Calculated properties

gaseous GeMe(OMe)3 (name: trimethoxy(methyl)germane) was studied in ωB97M-V//ωB97X-D3(BJ) (remark: not checked against measurements), where its vertical IP equals 9.99 eV and its IP_ad equals 9.22 eV.
Within PBE0-D3(BJ)//ωB97X-D3(BJ), gaseous Ru(allyl)(cod) (name: (allyl)(1,5-cyclooctadiene)ruthenium) (remark: not checked against measurements) is found to have a vertical IP of 6.71 eV, an IP_ad of 6.20 eV, an electron affinity at the fixed neutral geometry of 0.81 eV, an adiabatic electron affinity E_ea of 1.15 eV and a first VDE of the corresponding monoanion of 1.77 eV.
gaseous RuOCl (name: chlorooxoruthenium) was studied in ωB97M-V//ωB97X-D3(BJ) (remark: not checked against measurements; a ground state's spin is unsure; lacks the spin-orbit correction), where its vertical IP equals 9.65 eV.
gaseous B(SH)2 (name: bis(sulfanyl)boron) was studied in CCSD(T)//ωB97X-D3(BJ) (remark: not checked against measurements), where its vertical IP equals 8.03 eV, its IP_ad equals 6.95 eV, its electron affinity at the fixed neutral geometry equals 0.55 eV, its adiabatic electron affinity E_ea equals 1.18 eV and its first VDE of the corresponding monoanion equals 1.61 eV.
gaseous Ru(dmae) (name: (2-dimethylaminoethoxo)ruthenium) was studied in B2GP-PLYP-D3(BJ)//ωB97X-D3(BJ) (remark: not checked against measurements; a ground state's spin is unsure; spin-contaminated), where its vertical IP equals 5.68 eV, its IP_ad equals 5.61 eV and its adiabatic electron affinity E_ea equals 0.50 eV.
gaseous Zr(NH2)(NMe2)2 (name: amidobis(dimethylamido)zirconium) was studied in ωB97M-V//ωB97X-D3(BJ) (remark: not checked against measurements), where its vertical IP equals 5.40 eV, its IP_ad equals 5.34 eV, its adiabatic electron affinity E_ea equals 0.08 eV and its first VDE of the corresponding monoanion equals 0.20 eV.
Within PBE0-D3(BJ)//ωB97X-D3(BJ), gaseous LaH3 (name: lanthanum trihydride) (remark: not checked against measurements) is found to have a vertical IP of 8.78 eV, an IP_ad (cation rearranges during geometry optimization) of 6.50 eV, an electron affinity at the fixed neutral geometry of 0.80 eV, an adiabatic electron affinity E_ea of 0.86 eV and a first VDE of the corresponding monoanion of 0.95 eV.
gaseous Te(SMe)2 (name: bis(methanethiolato)tellurium) was studied in B2GP-PLYP-D3(BJ)//ωB97X-D3(BJ) (remark: not checked against measurements), where its vertical IP equals 8.21 eV, its IP_ad equals 7.81 eV, its adiabatic electron affinity E_ea equals 1.06 eV and its first VDE of the corresponding monoanion equals 2.17 eV.
gaseous ZrCpBr3 (name: tribromo(cyclopentadienyl)zirconium) was studied in PBE0-D3(BJ)//ωB97X-D3(BJ) (remark: not checked against measurements), where its vertical IP equals 9.24 eV, its IP_ad equals 9.02 eV, its electron affinity at the fixed neutral geometry equals 0.90 eV, its adiabatic electron affinity E_ea equals 1.35 eV and its first VDE of the corresponding monoanion equals 1.62 eV.
gaseous Rh(Me-amd)(C2H4) (name: (N,N'-dimethylacetamidinato)(ethylene)rhodium) was studied in r²SCAN-D4//ωB97X-D3(BJ) (remark: not checked against measurements), where its vertical IP equals 6.53 eV, its IP_ad equals 6.28 eV, its adiabatic electron affinity E_ea equals 0.73 eV and its first VDE of the corresponding monoanion equals 1.37 eV.
Within B2GP-PLYP-D3(BJ)//ωB97X-D3(BJ), gaseous Zn(OH)(dmap) (name: (1-dimethylamino-2-propoxo)(hydroxo)zinc) (remark: not checked against measurements) is found to have a vertical IP of 8.97 eV and an IP_ad (cation rearranges during geometry optimization) of 7.98 eV.
Within CCSD(T)//ωB97X-D3(BJ), gaseous S(OH)2 (name: dihydroxosulfur) (remark: not checked against measurements) is found to have a vertical IP of 9.39 eV and an IP_ad of 8.88 eV.
gaseous AlH(OSiH3) (name: hydrido(siloxo)aluminium) was studied in r²SCAN-D4//ωB97X-D3(BJ) (remark: not checked against measurements), where its vertical IP equals 8.03 eV, its IP_ad equals 7.17 eV, its electron affinity at the fixed neutral geometry equals 0.79 eV, its adiabatic electron affinity E_ea equals 1.18 eV and its first VDE of the corresponding monoanion equals 1.67 eV.
gaseous Ta(NtBu)(NEt2) (name: (tert-butylimido)(diethylamido)tantalum) was studied in ωB97M-V//ωB97X-D3(BJ) (remark: not checked against measurements), where its vertical IP equals 6.11 eV, its IP_ad (cation rearranges during geometry optimization) equals 5.83 eV, its electron affinity at the fixed neutral geometry equals 0.35 eV and its adiabatic electron affinity E_ea equals 0.69 eV.
Within B2GP-PLYP-D3(BJ)//ωB97X-D3(BJ), gaseous Ru(CO)2(PH3) (name: dicarbonyl(phosphine)ruthenium) (remark: not checked against measurements) is found to have a vertical IP of 7.26 eV, an IP_ad of 7.15 eV, an electron affinity at the fixed neutral geometry of 1.11 eV, an adiabatic electron affinity E_ea of 1.40 eV and a first VDE of the corresponding monoanion of 1.88 eV.
gaseous IrOF (name: fluorooxoiridium) was studied in CCSD(T)//ωB97X-D3(BJ) (remark: not checked against measurements), where its vertical IP equals 10.67 eV, its IP_ad equals 10.69 eV, its electron affinity at the fixed neutral geometry equals 1.97 eV, its adiabatic electron affinity E_ea equals 2.38 eV and its first VDE of the corresponding monoanion equals 2.50 eV.
Within r²SCAN-D4//ωB97X-D3(BJ), gaseous TaH5 (name: tantalum pentahydride) (remark: not checked against measurements) is found to have a vertical IP of 10.73 eV, an IP_ad (cation rearranges during geometry optimization) of 8.49 eV, an electron affinity at the fixed neutral geometry of 1.10 eV, an adiabatic electron affinity E_ea of 1.33 eV and a first VDE of the corresponding monoanion of 1.63 eV.
gaseous SiEt3 (name: triethylsilicon) was studied in B2GP-PLYP-D3(BJ)//ωB97X-D3(BJ) (remark: not checked against measurements), where its vertical IP equals 6.99 eV, its IP_ad equals 5.95 eV, its electron affinity at the fixed neutral geometry equals 0.29 eV and its first VDE of the corresponding monoanion equals 1.44 eV.
Within B2GP-PLYP-D3(BJ)//ωB97X-D3(BJ), gaseous SiMe2(OSiMe3) (name: dimethyl(trimethylsiloxo)silicon) (remark: not checked against measurements) is found to have a vertical IP of 7.05 eV, an IP_ad of 5.72 eV, an electron affinity at the fixed neutral geometry of 0.25 eV, an adiabatic electron affinity E_ea of 0.96 eV and a first VDE of the corresponding monoanion of 1.64 eV.
gaseous NH2Cl (name: chloroamine) was studied in B2GP-PLYP-D3(BJ)//ωB97X-D3(BJ), where its vertical IP equals 10.32 eV.
gaseous Hf(SMe)4 (name: tetrakis(methanethiolato)hafnium) was studied in r²SCAN-D4//ωB97X-D3(BJ) (remark: not checked against measurements), where its vertical IP equals 8.12 eV, its IP_ad equals 7.94 eV, its electron affinity at the fixed neutral geometry equals 0.45 eV, its adiabatic electron affinity E_ea equals 1.05 eV and its first VDE of the corresponding monoanion equals 1.40 eV.
Within CCSD(T)//ωB97X-D3(BJ), gaseous Mg(NMe2) (name: (dimethylamido)magnesium) (remark: not checked against measurements) is found to have a vertical IP of 7.06 eV, an electron affinity at the fixed neutral geometry of 1.12 eV, an adiabatic electron affinity E_ea of 1.21 eV and a first VDE of the corresponding monoanion of 1.25 eV.
Within PBE0-D3(BJ)//ωB97X-D3(BJ), gaseous BCl2(Me-amd) (name: dichloro(N,N'-dimethylacetamidinato)borane) (remark: not checked against measurements) is found to have a vertical IP of 8.52 eV, an IP_ad of 8.16 eV, an adiabatic electron affinity E_ea of 0.12 eV and a first VDE of the corresponding monoanion of 1.57 eV.
Within PBE0-D3(BJ)//ωB97X-D3(BJ), gaseous MnMe (name: methylmanganese) (remark: a ground state's spin is unsure) is found to have a vertical IP of 6.66 eV.